Q: What does r2SCAN shifted to the HSE06 gap+SOC give for orthorhombic Tl4AtCl3 (Cmmm)?
A: The a-axis refractive index at 589 nm is 2.67, the refractive index n_b at 589 nm is 2.59 and the index of refraction along c at a wavelength of 589 nm is 2.67.

Q: What does hybrid DFT (HSE06) give for tetragonal LiCuNiF6 (P4_2nm)?
A: The magnitude of the largest Ni magnetic moment within atomic spheres is 1.71 μ_B and the magnitude of the largest Cu magnetic moment within atomic spheres is 1.28 μ_B.

Task: estimate the hybrid DFT (HSE06) result for monoclinic manganese(II) metasilicate (C2/c).
Answer: calculated electronic band gap 4.2 eV

Task: estimate the r2SCAN+rVV10 result for Ag2ZnSnTe4 (I-42m).
Answer: Ag 4d projected DOS at the Fermi level (states/eV per Ag atom) 0.007, Zn 3d projected DOS at the Fermi level (states/eV per Zn atom) 0.001, Sn 5s projected DOS at the Fermi level (states/eV per Sn atom) 0.001, Sn 5p projected DOS at the Fermi level (states/eV per Sn atom) 0.00, Te 5s projected DOS at the Fermi level (states/eV per Te atom) 0.00 and Te 5p projected DOS at the Fermi level (states/eV per Te atom) 0.018

Task: estimate the r2SCAN+U result for Cs2KNpF6 (R-3m).
Answer: calculated electronic band gap 1.7 eV

Task: estimate the DFT (r2SCAN) result for tetragonal Sc2Sb (P4/nmm).
Answer: ρλ figure of merit along the worst transport axis 56.9 ×10⁻¹⁶ Ω m² and transport spin polarization 7 %

Task: estimate the r2SCAN+U result for trigonal CePaMoO6 (P-31c).
Answer: number of electrons in occupied 5d states per Ce atom 1.3, Ce 5d-band center vs. VBM (occupied states) -4.09 eV, number of electrons in occupied 4f states per Ce atom 0.9, Ce 4f-band center vs. VBM (occupied states) -2.07 eV, number of electrons in occupied 6d states per Pa atom 1.6 and Pa 6d-band center vs. VBM (occupied states) -4.41 eV

Task: estimate the DFT (r2SCAN) result for orthorhombic LaAg2Al10 (Fmmm).
Answer: interband ε_2 at 3 eV 14 and interband ε_2 at 5 eV 3.7

Q: What does DFT (r2SCAN) give for cubic Ca3Ir4Ga4 (I-43m)?
A: The unscreened Drude plasma frequency ħω_p is 2.22 eV, the energy of the lowest-lying plasmon is 12.70 eV, the Q_LSP (−ε′/ε″) at 633 nm is 0.26, the solar-weighted absorptance of an optically thick sample is 43 %, the visible transmittance T_vis at a film thickness of 10 nm is 38 % and the mean imaginary dielectric constant ε₂ due to interband transitions at wavelengths of 800 to 2500 nm is 40.

Q: What does DFT (r2SCAN) give for hexagonal Y3Mg3IrCuAu (P-6)?
A: The unscreened Drude plasma frequency ħω_p is 3.45 eV, the lowest of the three principal unscreened plasma energies is 2.73 eV, the energy of the lowest-lying plasmon is 13.03 eV, the Q_LSP (−ε′/ε″) at 633 nm is 0.38, the solar-weighted absorptance of an optically thick sample is 36 % and the visible transmittance T_vis at a film thickness of 10 nm is 28 %.

Q: What does r2SCAN+rVV10 give for orthorhombic RbSb (P2_12_12_1)?
A: The electron effective mass along the a axis is 0.25 m0, the effective electron mass in the c direction is 0.64 m0 and the electron effective mass along b is 1.1 m0.

Task: estimate the r2SCAN+rVV10 result for monoclinic C8H13N3O5 (P2_1).
Answer: electron effective mass m* 12.00 m0